Ta3Nb2Mo2P7 (space group P3m1), neutral P vacancy (site 6 of 7), 42-atom cell
functional: vdW-DF3-opt1
density of states within about 0.4 eV of the Fermi energy: 0.448 states/eV per atom

Al3Fe2Si (space group Fd-3m)
functional: PBEsol
density of states within about 0.4 eV of the Fermi energy: 0.597 states/eV per atom